Simulation summary

* LaAgF4 (P2_1/m): HSE06 computed energy band gap 4.73 eV